Calculated properties

Crystal & Space group & Case & Functional & Substitution energy [eV] \\
\hline
tetragonal Pd$_{4}$HfCa$_{3}$ & #123 & Ti$_\text{Hf}$ center, 1 in 4 & PBEsol & 0.5 \\